Computed values

Within r2SCAN+rVV10, the band of the antisymmetric C-H stretch of CH3 bonded to Si (6 modes per cell) at the reacting site after the step O-H* + SiMe3(NMe2) → O-SiMe3* + HNMe2 on α-quartz SiO2(0001) with 9.7 geminal silanols per nm² (1.4 nm² cell) (remark: not checked against measurements; the product may have lower forms) is found to have an infrared intensity (per cell, field normal to the surface) of 16 km/mol.